Simulation summary

Calculations on an Al dopant on a Zn site in zinc selenide (ZnSe) (charge +1, Td symmetry) with RPBE at r2SCAN's lattice yield a mean distance from Al to 4 Se neighbours (for the defect's Al, 64-site cell, one k-point) of 2.412 Å.